{"compound": "Hf5CN4", "space_group": "C2/m", "system": "-1.5% uniaxial strain along [010]", "method": "GGA-PBE", "volume [Å³/atom]": 11.8}
{"compound": "Pb2FeTaO6", "space_group": "P4/mmm", "method": "GGA-PBE", "volume [Å³/atom]": 13.1}